tetragonal CeRu2P2 [I4/mmm, no. 139], neutral vacant Ce site, supercell of 25 atoms by PBEsol => mean outward shift of the defect site's first shell of neighbours 0.004 Å, largest shift of a host atom 0.039 Å